Simulation summary

According to r2SCAN meta-GGA, an O atom (neighbours Ga at 1.79 Å (which has 3 O), Zn at 2.06 Å (4 O), In at 2.15 Å (6 O); 2.83 Å from the defect) at an O vacancy (charge +1; the missing O was bonded to 1 In, 1 Ga and 2 Zn; nearest metals Ga at 1.7 Å, In at 2.4 Å, Zn at 2.4 Å, Zn at 2.9 Å and Zn at 3.4 Å) in amorphous InGaZnO4 (cooled at 270 K/ps) (remark: a learned potential made the glass; the structure isn't a minimum in HSE06; this form is never the stable one in HSE06) has a l = 0 component of the spin population in the atom's PAW augmentation sphere of 0.005 electrons and an atomic p spin population (PAW sphere) of 0.072 electrons. According to rev-vdW-DF2, the reaction Ru(Me-amd)2(CO)2(g) + 5 CH3CH(CH3)OH(g) → Ru(s) + 5 CH3C(CH3)O(g) + 2 CH2CO(g) + 2 N2(g) + 6 CH4(g) (Me-amd: N,N'-dimethylacetamidinate) (remark: this method missed its lab check, putting depositions too far uphill) has a reaction energy from total electronic energies of 1.62 eV, a Δ$_r$G at 200 °C, p$_i$ = 1 bar for every gas of -5.92 eV, a Δ$_r$G at 300 °C, p$_i$ = 1 bar for every gas of -7.27 eV and a Δ$_r$G at 400 °C, p$_i$ = 1 bar for every gas of -8.62 eV.